DFT-PBEsol run on In5Ga3P4Sb4 (space group Pm) finished: ΔHf = -0.11 eV per atom
DFT-PBEsol run on N3TiZr2 (space group P2/m, #10) finished: ΔHf = -1.91 eV per atom
rev-vdW-DF2 run on Ni3O8Pt (space group P-3m1, #164) finished: ΔHf = -0.78 eV per atom
DFT-r2SCAN run on Cu3Ni3Sn2 (space group P-6m2, #187) (remark: doubtful: it includes the strain energy of another functional's geometry) finished: ΔHf = -0.06 eV per atom